Simulation summary

terlinguaite (Hg2OCl), p-type carriers; HSE06+SOC; highest power factor normalised by the relaxation time at 300 K: 12 ×10¹⁰ W/(m K² s); highest power factor normalised by the relaxation time at 600 K: 25 ×10¹⁰ W/(m K² s); highest power factor normalised by the relaxation time at 900 K: 31 ×10¹⁰ W/(m K² s)
C8H10CdK2N2 [No. 15], p-type carriers; HSE06+SOC; highest power factor normalised by the relaxation time at 300 K: 6.6 ×10¹⁰ W/(m K² s); highest power factor normalised by the relaxation time at 600 K: 9.3 ×10¹⁰ W/(m K² s); highest power factor normalised by the relaxation time at 900 K: 11 ×10¹⁰ W/(m K² s)